- Sr3Pt8Zn in Cm, neutral Sr vacancy (next to 12 Pt and 4 Sr), 36-atom cell: DFT-PBEsol density of states within about 0.4 eV of the Fermi energy 0.514 states/eV per atom